LuGa3Te4 [I422, No. 97] by r2SCAN meta-GGA → density 6.998 g/cm³, mean distance to the nearest neighbour 2.894 Å, lattice constant a 7.812 Å, lattice constant c 6.956 Å, mean distance from the Lu site to its 14 nearest neighbours 3.512 Å